| crystal | symmetry | system | functional | computed band gap [eV] |
|---|---|---|---|---|
| Ta2Se3 | P2_1/m | (100) plane strained biaxially by +1.5%, remaining dimensions unchanged | HISS | 0.00 |
| Ag4Cu3Al | I4/mmm | under uniaxial strain of +3.6% in the [001] direction | LDA | 0.00 |